First-principles data

Crystal	Space group	System	Method	Result
CuZn2GaSe4	R3m	+2% biaxial strain in the (0001) plane	r²SCAN	density of states N(E) averaged over approximately E_F ± 0.2 eV 0.250 states/eV per atom; strain energy 7.181 meV per atom; mean in-plane stress (negative in compression) 2.447 GPa
N8Pb3Si3	Pm	-	revTPSS	calculated energy gap 0.00 eV